Simulation summary

compound; method; remark; reaction enthalpy at 298 K [kJ/mol]; Gibbs energy of reaction at 100 °C and 1 bar [kJ/mol]; Gibbs energy of reaction at 200 °C and 1 bar [kJ/mol]; Gibbs energy of reaction at 300 °C and 1 bar [kJ/mol]; Gibbs energy of reaction at 400 °C and 1 bar [kJ/mol]
reaction of Ir(CH2CHCH2)(CO)3 with HCl to form IrCl(CO)3 and CH3CHCH2 in the gas phase; ωB97M-V//ωB97X-D3(BJ); this method missed its lab check on transition metals' reaction enthalpies; -57.2; -73.8; -78.2; -82.4; -86.4